With HSE03, we obtain for the (10-10) surface of CuH (space group P63mc) (12.2 Å film) an ionization potential of 5.0 eV.